Formula; System; Functional; Remark; Result
solid Cr(thd)2(bipy); molecular crystal, space group Pbcn, 4 formula units per primitive cell; rev-vdW-DF2; -; "calculated density 1.249 g/cm³; shortest cell axis length 11.809 angstrom; lattice constant along the cell axis of intermediate length 14.263 angstrom; maximum lattice parameter, max(a, b, c) 18.151 angstrom"
Au_5 cluster on a 1T-PtSe2 monolayer; minimum-energy configuration found, non-reacted with the surface; PBEsol; "the same calculation in r2SCAN+rVV10 missed its lab check; the flat form isn't level"; "cluster binding energy per atom vs. separated adatoms on the surface (positive = bound) 0.84 eV; energy cost of splitting off one atom as an isolated adatom 1.28 eV; formation energy per metal atom (reference: bulk metal) 1.20 eV; per-atom atomisation energy of the adsorbed cluster into gas-phase atoms, leaving the clean slab 2.53 eV; E_3 + E_2 − EN (adsorbed clusters, N the total number of atoms) 1.46 eV"
clean (110) surface of molybdenum; "O atom (bonded to C and Ti, and to Mo of the surface; one of 2 alike) of intact adsorbed Ti(OiPr)4, coverage 0.65 × 10¹⁴ cm⁻²"; RPBE ΔSCF on r2SCAN+rVV10 geometries; its lab check passed, but had no case like this; O 1s core-level binding energy relative to EF (calibrated against one experimental peak) 531.64 eV
amorphous ternary oxide containing indium and zinc in a mole ratio of 2 to 1; "O atom (bonded to 2 In and 1 Zn; 3.94 Å from the defect) at interstitial H (charge +1; as a hydroxyl; nearest metals In at 2.7 Å, In at 2.8 Å, Zn at 2.8 Å, In at 2.9 Å and In at 3.1 Å)"; LAK on r2SCAN geometries; "such values missed their lab check; a learned potential made the glass"; C_Q(¹⁷O) 3.81 MHz